Simulation summary

We ran hybrid DFT (HSE06) on a vanadium atom occupying a silicon lattice site adjacent to a vacancy on the carbon sublattice in 4H-carborundum (space group P6₃mc) (4H polytype, charge -2, spin 1/2, on the hexagonal site of C and the quasi-cubic site of Si, about Cs symmetry, nucleus: Si with 4 C at 1.84 to 1.92 Å, 3.26 Å from the atom with the most spin, mean of 2 alike) and found that its local spin population from Voronoi analysis is 0.007 electrons, its site-projected net spin of s character (PAW sphere) is 0.002 electrons, its p-projected spin magnetization within the atom's PAW sphere is 0.002 electrons and its d contribution to the site's PAW-sphere spin magnetisation is 0.001 electrons.

When an α-In2Se3-type monolayer of In2SSe2 (Se-In-S-In-Se from the bottom) (in a form with sixfold metals and the middle anion centred (AbCaB), on its own relaxed lattice) is calculated with DFT (r2SCAN) (remark: not checked against measurements), the ΔE relative to the polar phase is 182.10 meV per 5-atom cell.

We ran DFT (r2SCAN) on a (100)-oriented surface of HfSi₂ (hafnium disilicide) (space group Cmcm) (C49 structure (c < a < b), relaxed 16.5 Å slab in a 1×1 cell, atoms of the cut plane divided between the halves, one face ending in 1 Hf and 1 Si per cell, the other in 1 Hf and 3 Si per cell, face ending in 1 Hf and 1 Si per cell, Si atom 1.79 Å below the outermost atom) (remark: r2SCAN probably overstates the clean faces' magnetism) and found that its out-of-plane displacement Δz from the bulk site (positive outward) is 0.05 Å, its lateral atomic relaxation from the bulk-truncated position is 0.04 Å, its q_Bader is -0.50 e, its nearest-neighbor Si-Si distance is 2.43 Å and its atomic magnetic moment is 0.00 μ_B.

When the polar Pca2₁ phase of HfO₂ with 6.25 cat.% Ba and compensating vacancies on 3.12% of O sites ((001) layer, +2% biaxial strain, one quasi-random Hf₃₀Ba₂O₆₂ structure, lowest polarization-inversion path found with no constraint on the path, 32 formula units) is calculated with HSE06 on r²SCAN+rVV10 geometries (remark: not checked against measurements), the ΔEsw (switching barrier) is 22.7 meV per formula unit.

When the magnesium–strontium complex (Mg_Hf–Sr_Hf) in HfZrO₄ (hafnium zirconate) (space group Pc) (polar orthorhombic phase, Hf and Zr in alternate (001) planes, charge -1, spin 1/2, about C1 symmetry, nucleus: Zr with 7 O at 2.04 to 2.50 Å, 3.46 Å from the atom with the most spin) is calculated with hybrid DFT (HSE06) (remark: this charge is never the stable one; the isotropic part lacks core polarization), the Zr-91 spin-dipolar hyperfine constant A_dip (A∥ = A_iso + 2A_dip) is -0.54 MHz.

We ran r²SCAN-D4/SMD//B3LYP-D4 with no outer waters and a literature proton hydration energy on the aqueous equilibrium [Ru(H2PO4)2(H2O)4]⁺ ⇌ [Ru(H2PO4)2(OH)(H2O)3] + H⁺ (ligand, in any protonation state: phosphate) (remark: the same calculation in ωB97M-V/SMD missed its lab check; the method's mean absolute error on like measurements is 4.0 log units) and found that its acidity constant pK_a at 25 °C is 0.2.

When the reaction Si2Cl6* → 2 SiCl3* on Si-terminated tetragonal MoSi2(112) precovered with 3.2 PF3 per nm² (supercell area of 1.24 nm²) is calculated with harmonic transition-state theory on r²SCAN+rVV10//rev-vdW-DF2 (remark: the same calculation in rev-vdW-DF2 missed its lab check on clean surfaces' barriers; a lower path may have been missed; only an estimate, as no saddle converged; may be too fast, as any rise to the separated fragments isn't counted), the log₁₀ of the reaction probability per gas-surface collision at 300 °C, without blocking by the layer is -4.4.

We ran rev-vdW-DF2 on SiH₃SiH₂SiH₂ adsorbed on Ta-precovered (17.7 nm⁻²) Si-terminated TaSi₂(101̄2) (supercell area of 1.53 nm²) (remark: a bond is so stretched that an adsorbate may be little more than its pieces; an adsorbed state may be short-lived; the layer has a lower arrangement that the search missed) and found that its adsorbate net charge from Bader charge analysis is -1.18 e, its change in surface work function after adsorption is -0.14 eV and its top harmonic vibrational frequency of the adsorbed species is 2168 cm-1.

We ran r²SCAN-D4//ωB97X-D3(BJ) on the gas-phase dissociative electron attachment e⁻ + AsMe2(SiMe3) → AsMe2 + SiMe3⁻ (remark: not checked against measurements) and found that its thermodynamic threshold energy at 0 K is 1.96 eV.

When a Ga atom (bonded to 4 O; 3.54 Å from the defect) at interstitial H (charge -1; as a hydroxyl; nearest metals Ga at 2.4 Å, In at 2.7 Å, In at 2.8 Å, Ga at 2.8 Å and In at 3.0 Å) in amorphous ternary oxide containing indium and gallium in a mole ratio of 2 to 1 is calculated with HSE06 on r²SCAN geometries (remark: such values missed their lab check; a learned potential made the glass; it may ionize in a larger cell; metals trap two of the electrons, and in HSE06 such forms are almost never as stable as charge +1), the ⁷¹Ga quadrupole coupling constant (C_Q) is 28.5 MHz.

We ran ωB97M-V//ωB97X-D3(BJ) on the gas-phase formation of Co(SiCl₃)(CO)₃ and CH₃CHCH₂ from Co(CH₂CHCH₂)(CO)₃ and SiHCl₃ by silylation (remark: not checked against measurements; an atom bridges the metal and another atom in the product) and found that its heat of reaction ΔH at 298 K is 15.9 kJ/mol, its ΔrG(100 °C, 1 bar) is 9.7 kJ/mol, its ΔrG(200 °C, 1 bar) is 8.6 kJ/mol, its ΔrG(300 °C, 1 bar) is 7.6 kJ/mol and its ΔrG(400 °C, 1 bar) is 6.7 kJ/mol.

When interstitially incorporated Ni in amorphous Ta₃N₅ (averaged over cells with only the lowest-energy site of each counted) is calculated with DFT (r2SCAN) (remark: not checked against measurements; a learned potential made the glass; charge or spin leaves the guest in some cells; an electronic state is unsure), the (+1/0) defect level above the top of the valence band is 1.23 eV.

We ran hybrid DFT (HSE06) on the carbon–niobium complex (C_O–Nb_Hf) in monoclinic hafnium(IV) oxide (space group P2₁/c) (charge 0, spin 1/2, on the O site with 4 Hf at a mean 2.20 Å, about C1 symmetry, nucleus: Nb with 6 O at 1.95 to 2.30 Å and 1 C at 2.00 Å, part of the defect, 2.0 Å from the atom with the most spin) (remark: transition-metal guests' couplings missed their lab check; this charge is never the stable one) and found that its ⁹³Nb HFC principal value (smallest in magnitude) is -24.3 MHz, its intermediate-magnitude ⁹³Nb A-tensor eigenvalue is -39.7 MHz, its ⁹³Nb HFC principal value (largest in magnitude) is -43.7 MHz and its core-polarisation contribution to A_iso(⁹³Nb) is 1.20 MHz.

We ran ωB97M-V/C-PCM//B3LYP-D4 on the aqueous cleavage of the Si-F bond of Si(SiH3)3-F (a cluster model of silicon after a halogen's etch) by water (6 further explicit waters, in pure water, an alternative to the lowest path found, associative path) (remark: this method missed its lab check; rough, as a constrained structure stands in for a saddle) and found that its ΔG‡ at 25 °C (maximum rise in G from the reactants or any prior minimum) is 70.6 kJ/mol.

When a Ga atom (bonded to 3 N at 1.94 Å; 2.0 Å from the defect's centre; 1.0 Å into the Al0.25Ga0.75N from the interface at the N face (000-1) of GaN) at an N vacancy (charge +1; 1.6 Å into the Al0.25Ga0.75N from the interface at the N face (000-1) of GaN) in a stack of commensurately strained Al₀.₂₅Ga₀.₇₅N on (0001) GaN is calculated with HSE06 ΔSCF (remark: atoms' shifts narrowly missed their lab check; one small model of the interface; the alloy is an ordered stand-in), the ΔEB(Ga 2p) relative to the same atom in the defect-free system is 0.57 eV.

When an N atom (in C2H6N; bonded to 2 C, and to Si of the surface) of reacted Sn(NMe2)4 (split into C6H18N3Sn (on Ge and Si) and C2H6N (on Si)) on buckled-dimer Si₀.₅Ge₀.₅(100)p(2×2) surface without adsorbates (adsorbed at a surface density of 0.82 × 10¹⁴ per cm²) is calculated with HSE06 ΔSCF on r²SCAN+rVV10 geometries (remark: its lab check passed, but had no case like this; one random arrangement of the alloy; other products may be lower), the N 1s core-level binding energy (CLBE, from the surface's pre-adsorption vacuum level, aligned to one measured peak) is 403.17 eV.

We ran HSE06 on r²SCAN geometries on an O atom (bonded to 1 In, 1 Ga and 1 Zn; 2.97 Å from the defect) at an O vacancy (charge +2; the missing O was bonded to 1 In, 1 Ga and 2 Zn; nearest metals Zn at 2.6 Å, In at 2.6 Å, Ga at 2.7 Å, Zn at 2.8 Å and Ga at 3.2 Å) in amorphous mixed oxide of indium, gallium and zinc in the atomic proportions 1:1:4 (remark: such values missed their lab check; a learned potential made the glass) and found that its ¹⁷O C_Q is 4.73 MHz.

When the TiC(100)-supported Nb_3 cluster (bare support) (lowest-energy structure found, unreacted with the surface) is calculated with DFT-PBEsol (remark: the same calculation in r2SCAN+rVV10 missed its lab check; rests on an intact structure that is metastable against reacting with the surface; the program warned about an electronic state), the per-atom atomization energy of the supported cluster, to free atoms and the bare surface is 6.29 eV.

When an In atom (bonded to 5 O at 2.05 to 2.42 Å) in amorphous mixed oxide of indium, gallium and zinc in the atomic proportions 2:3:1 (quenched sample no. 4, free of defects) is calculated with HSE06 on r²SCAN geometries (remark: such values missed their lab check, which had only other elements; a learned potential made the glass), the ¹¹⁵In NMR quadrupolar coupling parameter C_Q is 333 MHz.

We ran r²SCAN+rVV10 on the etch step *SbH + HCl(g) → Cl (on 1 Ga) + *SbH-H (HCl splitting its H-Cl bond; once the site has reacted with 1 HCl) on bare GaSb(110) (1.58 nm² cell) (remark: its k-points omit Γ, so the gap may be too wide) and found that its calculated electronic gap of the starting thin slab model, counting surface states is 1.32 eV, its calculated gap between the highest occupied and lowest unoccupied levels of the thin slab at the TS, including surface states is 1.33 eV and its calculated Eg of the thin slab with adsorbed products, surface states included is 1.32 eV.

When an iridium atom occupying a silicon lattice site (Ir_Si) in Mo₃Si (trimolybdenum silicide) (space group Pm3̄n) (chemical-potential range limited by precipitation of the pure elements or by vacancies forming spontaneously, without other compounds as competing phases) is calculated with DFT (r2SCAN) (remark: not checked against measurements), the Ir impurity formation energy in the Mo-rich limit, referenced to bulk Ir is -0.21 eV and the Ir impurity formation energy in the Si-rich limit, referenced to bulk Ir is 1.11 eV.

When a C atom (in C5H12AlO; bonded to H, O and 2 C) of reacted AlMe2(OiPr) (split into C5H12AlO (on Ta) and H (on Ta)) on pristine Ta(110) (adsorbed at a surface density of 0.81 × 10¹⁴ per cm²) is calculated with r²SCAN ΔSCF on r²SCAN+rVV10 geometries (remark: its lab check passed, but had no case like this; other products may be lower), the BE(C 1s) relative to the Fermi edge with single-line experimental calibration is 286.72 eV.

We ran r²SCAN+rVV10 on zinc blende Zn0.67Mg0.33O with uncompensated vacancies on 4.17% of the O sites (stress-free, one quasi-random Zn32Mg16O46 cell) and found that its average volume per cation is 22.98 Å^3.

We ran r²SCAN+rVV10 on a ferroelectric o-phase (Pca21) HfO₂ (001) layer between two grounded C-terminated TiC (111) contacts (8 cation planes thick, rock-salt TiC strained to fit the film, single domain, polarization counted from cubic fluorite, at the interface that the polarization points away from) (remark: not checked against measurements; an electrode reconstructed; an interface reacted) and found that its interfacial Hf–C contact density (Hf in the film, C in the electrode) is 20.4 per nm², its smallest interatomic separation between film-side Hf and electrode-side C is 2.07 Å, its mean interfacial bond length between film Hf and electrode C is 2.56 Å, its interfacial Hf–Ti contact density (Hf in the film, Ti in the electrode) is 16.6 per nm², its smallest interatomic separation between film-side Hf and electrode-side Ti is 3.33 Å and its mean interfacial bond length between film Hf and electrode Ti is 3.62 Å.